Simulation summary

1. CaAg2In2 (Fmmm), Mg substituting for In (5-fold site), 1 in 12: LDA density of states within about 0.4 eV of the Fermi level 0.449 states/eV per atom
2. Mn2Fe5Co (P3m1): HSE06 density of states within about 0.4 eV of the Fermi level 0.709 states/eV per atom